NiSi(010) (bare, space group Pnma, shortest axis b), reaction Hf(NMe2)4 → C8H23HfN4* + H* (by C-H scission; Hf(NMe2)4 = tetrakis(dimethylamido)hafnium) at a full inhibitor layer of butanethiol (bound by BuSH → C4H9S* + H*; 4.4 per nm²), less one molecule per cell,, in-plane cell area 1.13 nm² by optB88-vdW//r²SCAN+rVV10 (remark: not checked against measurements; a product has no bond to the surface, and might desorb; the inhibitors move aside, over an unknown barrier; the reference layer relaxed to a lower form; the slab has a lower form) -> reaction energy with the products still adsorbed, referenced to the separated reactants 0.58 eV
a-HfO2 (6.7 OH/nm²), reaction [C5HF6O2]* + HfCl4 → Cl* + [C5HF6O2]HfCl3* at a full inhibitor layer of hexafluoroacetylacetone (enol) (bound by Hhfac + OH* → C5HO2F6* + H2O; 2.5 per nm²), less one molecule per cell,, in-plane cell area 1.19 nm² by r²SCAN+rVV10 (remark: not checked against measurements; a lower path may exist; one patch of a glass that a learned potential made; the reference layer relaxed to a lower form; the top may be a constrained point on the way into the layer; the top of the way in, as none of the reaction's own was located) -> transition-state level, with the zero of energy at the separated reactants -0.62 eV